{"compound": "In3PAs2", "space_group": "I-4m2", "method": "r²SCAN", "V/N [Å3/atom]": 27}
{"compound": "PbTiO2Te", "space_group": "Pmm2", "method": "r²SCAN", "remark": "doubtful", "density of states within about 0.2 eV of the Fermi energy [states/eV per atom]": 0.093}
{"compound": "O4 Ti1 W1", "space_group": "Cmmm", "system": "-1% (010) biaxial strain", "method": "revPBE", "V/N [Å3/atom]": 11}
{"compound": "Al1 As6 Ga5", "space_group": "R3", "method": "GFN1-xTB (tight binding)", "compression modulus [GPa]": 54}
{"compound": "Mo1 N1", "space_group": "P63/mmc", "method": "PET-OMAD-S (machine-learned potential)", "relative energy E_rel (reference: P63mc structure) [meV/atom]": 17.56}
{"compound": "MgZn3O4", "space_group": "P3m1", "method": "SevenNet-0 (machine-learned potential)", "V/N [Å3/atom]": 12}
{"compound": "Ge1 Si4", "space_group": "C2/m", "system": "uniaxially strained by +3% along [010], zero transverse strain", "experimental value": "Si0.8Ge0.2 (alloy, amorphous): optical gap = 1.62 eV (film, hydrogenated (a-Si1-xGex:H), glow discharge)", "method": "DFT-LDA", "calculated bandgap energy [eV]": 0.4}
{"compound": "Fe3 Mo3 Sn2", "space_group": "Amm2", "system": "uniaxially strained by +2.4% along [001], zero transverse strain", "method": "GGA-PBEsol", "nearest-neighbor distance averaged over all atoms [angstrom]": 2.597, "minimum first-shell distance around Sn [angstrom]": 2.756, "maximum distance from Sn to its first-shell neighbors [angstrom]": 3.001}
{"compound": "rutile NiF2", "experimental value": "ordered moment = 2 μB (rutile, for Ni)", "method": "GGA-PBE", "maximum site-projected spin moment [μ_B]": 1.615}
{"compound": "Cl1 Hg2 I1", "space_group": "I4mm", "method": "rev-vdW-DF2", "formation energy [eV per atom]": -0.5}
{"compound": "Mo7 N8 W1", "space_group": "Cm", "system": "pressure: 6 GPa", "method": "GGA-PBE", "density of states within about 0.4 eV of the Fermi energy [states/eV per atom]": 0.400}
{"compound": "Y2AlN3", "space_group": "Immm", "method": "CHGNet 0.3.0 (machine-learned potential)", "compression modulus [GPa]": 182}